First-principles data

* a Si dangling bond (backed by three C) with P in place of the Si near the interface of Al2O3 on 4H-SiC(0001), 0.9 Å into the 4H-SiC from interface 1, the Si face, (0001), of 4H-SiC against Al2O3: r²SCAN (remark: one site in one model; shallow levels aren't counted) q(EF = E_VBM), 4H-SiC 1 e, stable charge state for EF at the 4H-SiC conduction band minimum 0.00 e
* OCH₃-terminated α-cristobalite SiO₂(101) (4.9 OCH₃/nm²), surface C atom (bonded to 3 H, and to C of the adsorbate; 0.4 Å above the adsorbate-free surface's top heavy atom) beside reacted AlMe2Cl (split into CH3AlCl (on O) and C2H6 (with CH3 from the slab, with no bond to the surface)), adsorbate coverage of 0.61 per nm²: r2SCAN+rVV10 (remark: other products may be lower) interatomic distance between bonded C and H atoms 1.09 Å, bond distance r(C–C) to the adsorbate 1.52 Å
* aqueous cleavage of the Si-O bond of SiH(SiH3)2-OH (a cluster model of silicon) by F⁻, 3 additional explicit water molecules, 1 M etchant, associative mechanism: PBE0-D3(BJ)/SMD//B3LYP-D4 (remark: this method missed its lab check) Gibbs free energy change from the separated reactants to the product complex at 25 °C 90.1 kJ mol⁻¹
* protolysis of cyclopentadienyl(nitrosyl)nickel by N₂H₄ in the gas phase, giving Ni(NH₂NH)(NO) and cyclopentadiene: PW6B95-D3(BJ)//ωB97X-D3(BJ) (remark: the same calculation in ωB97M-V missed its lab check on activation energies; spin-contaminated) ΔH‡(298 K) relative to separated reactants on the singlet surface 143.2 kJ mol⁻¹
* gaseous CH2NMe2, name: dimethylaminomethyl radical: G0W0@ωB97X-D3(BJ)//ωB97X-D3(BJ) (remark: not checked against measurements) negative of the energy of occupied level 13 relative to vacuum, counted from the highest, degenerate levels grouped 22.7 eV, negative of the energy of occupied level 14 relative to vacuum, counted from the highest, degenerate levels grouped 23.4 eV, negative of the energy of occupied level 15 relative to vacuum, counted from the highest, degenerate levels grouped 29.0 eV
* alpha-quartz GeO2 in P3121, vacancy of O next to interstitial H, charge +1, C1 symmetry, local vibrational mode: the highest of 4, mainly a stretch of O-H: r²SCAN (remark: rough, as the stretch pulls hard on its neighbours) H→D isotope shift of the defect's harmonic vibrational frequency -867.9 cm^-1, harmonic frequency ratio r = ω(H)/ω(D) for deuterium substitution of the defect's hydrogen 1.371, ¹⁶O → ¹⁸O isotope shift of the harmonic frequency for an O atom 1.00 Å from the defect H atom -11.2 cm^-1
* monolayer PtSSe on monolayer HfS₂, S-Pt-Se from the bottom, in the stacking halfway between AbC AcB and AbC BaC, atomic planes listed from the bottom, A/B/C for anions, layers strained to share one in-plane unit cell: DFT-LDA (remark: not checked against measurements) total energy relative to the AbC AcB stacking 21.48 meV per unit cell, interlayer gap Δz between the interfacial atomic planes 2.918 Å, change in electrostatic potential from the bottom vacuum to the top vacuum 582.0 mV
* amorphous InZnO_x (In/Zn = 1/3), O atom (bonded to 4 Zn; 3.06 Å from the defect) at interstitial H (charge -1; as H on metal; nearest metals Zn at 1.6 Å, Zn at 1.7 Å, Zn at 2.7 Å, In at 2.9 Å and Zn at 3.2 Å): r²SCAN (remark: not checked against measurements; a learned potential made the glass; usually not the lowest form at this charge; includes a lasting rearrangement of the glass; without the cell's charged background, about 0.2 eV higher per unit of positive charge; with the core hole its sign may differ) ΔEB(O 1s, initial state) with respect to the pristine-film O average -0.04 eV, O 1s binding energy shift without final-state effects, relative to the same atom in the absence of the defect -0.15 eV
* interstitial hydrogen in amorphous gallium tin oxide (Ga:Sn = 1:1), charge state -1, H forms a hydroxyl on an O with two Ga neighbours (1.87, 1.92 Å), nearest other O 1.53 Å from H: r²SCAN (remark: a learned potential made the glass; this method's wavenumbers just missed their lab check) ω(O-H), harmonic stretch 2774 cm^-1, r(O–H) 1.013 Å, Bader charge of the hydrogen atom 0.60 e
* β-Si₃N₄(0001) (NH₂: 6.0 nm⁻², NH: 6.0 nm⁻²), band of the wag of NH2 bonded to Hf and Si (the 3rd highest in wavenumber of 4 such; one mode per cell) at the reacting site after the step N-H* + HfI4 → N-HfI3* + HI, slab model with a cell area of 1.5 nm²: r2SCAN+rVV10 (remark: the product may have lower forms) share of the assigned vibration in the band 73 %
* single W adatom at a triangular-microfacet step edge (B step) on the (111) face of Ir: RPBE (remark: the same calculation in r2SCAN+rVV10 missed its lab check on barriers; the search for paths was incomplete; the adatom is metastable, as it's lower once it enters or rearranges the surface; a saddle lies slightly off the traced path) Ea for hopping on the upper terrace 0.638 eV, hop barrier for an adatom attached at the step's foot, moving along the step 0.850 eV, activation energy for hopping down over the step edge, starting at the upper edge 0.583 eV, Schwoebel barrier for hopping over the step edge (descent saddle less terrace saddle) 0.229 eV, push-out barrier for step descent, from the upper edge 0.395 eV, Ehrlich-Schwoebel (ES) barrier, exchange mechanism, as descent saddle minus terrace saddle 0.040 eV
* amorphous indium gallium zinc oxide with an atomic ratio of In:Ga:Zn = 1:3:2, O atom (bonded to 1 In and 2 Ga at 1.86 to 2.21 Å), quenched, defect-free, sample ID 8: LAK on r2SCAN geometries (remark: such values missed their lab check; a learned potential made the glass) C_Q(¹⁷O) 3.58 MHz
* Si₂H₆* → 2 SiH₃* on Si-terminated Mo₃Si(110) with 3.7 PF₃/nm² preadsorbed, periodic surface cell of 1.35 square nanometres: r2SCAN+rVV10//rev-vdW-DF2 (remark: not checked against measurements; the layer rearranges into a higher form than its reference, and a lower one may exist) reaction energy with each species adsorbed separately -0.60 eV
* alpha-Al2O3 in R-3c, Ca on Al's site next to Zn on Al's site, charge -1, spin 1/2, about C1 symmetry, nucleus: Al with 6 O at 1.85 to 1.96 Å, 1.91 Å from the atom with the most spin: DD-PBE0 on HSE06 geometries ²⁷Al quadrupolar coupling constant 3.85 MHz, ∫(ρ↑ − ρ↓) dV over the atom's Voronoi cell 0.002 electrons
* clean NiO(100), etch step *Ni + *OH + HF(g) → *Ni-F + H2O(g) (HF turning OH into H2O; once the site has reacted with 1 HF), in-plane supercell area: 1.38 nm2: ωB97M-V//r2SCAN+rVV10 (remark: not checked against measurements; no Hubbard U) pre-reaction adsorption energy, negative for a bound state -1.20 eV, energy change of reaction, separated reactants to products after desorption 0.27 eV
* ordered Hf₀.₅Zr₀.₅O₂ in Pc, aluminum substituting for hafnium paired with aluminum substituting for zirconium (Al_Hf–Al_Zr), polar orthorhombic phase, Hf and Zr in alternate (001) planes, charge -1, spin 1/2, about C1 symmetry, nucleus: O with 1 Al at 1.95 Å, 1 Hf at 2.04 Å and 1 Zr at 2.17 Å, 2.46 Å from the atom with the most spin: r2SCAN on HSE06 geometries (remark: this charge is never the stable one) oxygen-17 quadrupole coupling constant (QCC) -1.33 MHz, ∫(ρ↑ − ρ↓) dV over the atom's Voronoi cell 0.131 electrons
* germanium-doped AlSb (F-43m) with a dopant concentration of 5.4×10²⁰ atoms/cm³ (3.12% of the antimony replaced), periodically arranged neutral impurities, cell dimensions from r2SCAN+rVV10 for the undoped crystal, no spin-orbit interaction: LAK on r2SCAN geometries (remark: not checked against measurements) change in VBM energy due to doping, with the host atom cores as reference 0.078 eV, unfolded spectral weight of the valence band maximum 99 %, fraction of the valence band edge state on germanium 3.4 %, dopant-induced CB edge shift (host-core reference) 0.048 eV, spectral weight retained by the conduction band edge 100 %, percentage contribution of germanium to the conduction band minimum (CBM) 0.6 %
* w-AlN, titanium substituting for aluminum paired with hydrogen at an interstitial site (Ti_Al–Hᵢ), total magnetization (μB): 0 for q = +2, 1 for q = +1, metastable minimum for q = +1: r²SCAN (remark: one charge is never the lowest (negative U); the pair isn't bound at some charges; this method missed its lab check) charge-state transition level (2+/+) referenced to the VBM 2.73 eV, charge-state transition level (2+/+) under the CBM 2.17 eV
* Ni(CH₃NC(CH₃)NCH₂)* → Ni* + CH₃NC(CH₃)NCH₂* on the Al-terminated Ni₂Al₃(101̄1) surface: harmonic transition-state theory on RPBE//rev-vdW-DF2 (remark: the saddle has no imaginary mode on a rigid slab) base-10 logarithm of the forward reaction rate constant in s⁻¹ at 200 °C 6.2, base-10 logarithm of the forward reaction rate constant in s⁻¹ at 300 °C 7.3, base-10 logarithm of the forward reaction rate constant in s⁻¹ at 400 °C 8.1
* initially bare Ru(10-10), after adsorbing 8.7 S per nm², 0.92 nm² cell: r2SCAN+rVV10 (remark: from a provisional projection; r2SCAN+rVV10's magnetism here may be an artefact) avg. ICOHP (Ru–Ru back bonds, intact), before modification, surface Ru binding 1 added S -1.56 eV, mean ICOHP of the intact Ru–Ru back bonds after modification, for surface Ru bonded to 1 added S -1.49 eV
* beta-Ga₂O₃, lithium substituting for gallium (Li_Ga), charge -1, spin 1/2, on the Ga site with 4 O at a mean 1.84 Å, about Cs symmetry, nucleus: Ga with 6 O at 1.93 to 2.10 Å, 2.01 Å from the atom with the most spin, mean of 2 alike: PBEsol on HSE06 geometries (remark: the isotropic part lacks core polarization) ⁶⁹Ga isotropic hyperfine coupling -67.7 MHz, dipolar hyperfine coupling T(⁶⁹Ga) (A∥ = A_iso + 2T) -0.73 MHz
* ZrSi2 in Cmcm, C49 structure, axes c < a < b, in tension along [001], other stresses relaxed: r²SCAN tensile modulus at low strain 257 GPa
* CoCl₂(ads) → CoCl(ads) + Cl(ads) on CoSi₂(111) (Si termination, H precoverage 10.8 nm⁻²), periodic surface cell of 1.12 square nanometres: harmonic transition-state theory on rev-vdW-DF2 (remark: this method missed its lab check on clean surfaces' barriers) base-10 logarithm of the forward reaction rate constant in s⁻¹ at 200 °C 1.5, base-10 logarithm of the forward reaction rate constant in s⁻¹ at 300 °C 3.5, base-10 logarithm of the forward reaction rate constant in s⁻¹ at 400 °C 4.8, log10 of the reverse rate constant in s⁻¹ at 300 °C, per site at unit coverages -0.1, log10 γ (reaction probability per gas-phase collision with the surface, no blocking by the layer, 300 °C) 0.0
* amorphous indium gallium zinc oxide with an atomic ratio of In:Ga:Zn = 3:2:1, O atom (bonded to 2 In, 1 Ga and 1 Zn at 1.96 to 2.32 Å), quenched, defect-free, sample ID 8: r2SCAN with semicore states (remark: such values missed their lab check; a learned potential made the glass) C_Q(¹⁷O) -2.57 MHz